With GGA-PBEsol, we obtain for Ir2PtSi2 in P-3m1, no. 164 a density of states within about 0.2 eV of the Fermi energy of 0.494 states/eV per atom. Calculations on Ba4F10Sn in I4/m, no. 87 with BLYP (remark: doubtful: it includes the strain energy of another functional's geometry) yield a ΔHf of -3.84 eV per atom. With GGA-PBEsol, we obtain for Co7W in I4/mmm, no. 139 a computed band gap of 0.00 eV. Calculations on F3GaV in Pm-3m, no. 221 ((001) plane strained biaxially by -2%) with r2SCAN meta-GGA yield a total magnetic moment per atom of 0.00 Bohr magnetons per atom. Calculations on HfPtS4 in P1, no. 1 (6 GPa) with rev-vdW-DF2 yield a computed Eg^dir of 0.322 eV. With MACE-MPA-0 (machine-learned potential), we obtain for Mn3CoFe6Ni6 in I4mm (+3% uniaxial strain along [001], other dimensions held) a ΔE vs. the undeformed cell of 6.658 meV/atom and a σ_uniaxial (tensile > 0) of 6.088 GPa. Calculations on C6Si2Ta3W in P3m1, no. 156 with MACE-MPA-0 (machine-learned potential) yield an incompressibility of 184 GPa. Calculations on Pb2S3TeZn2 in Amm2, no. 38 with HSE06 hybrid DFT yield a ρ of 5.691 g/cc, a mean NN distance of 2.552 Å, a lattice parameter a of 4.121 Å, a lattice constant b of 9.190 Å, a unit-cell parameter c of 11.85 Å and a mean distance d_avg of the 4 nearest atoms from the Zn site of 2.503 Å.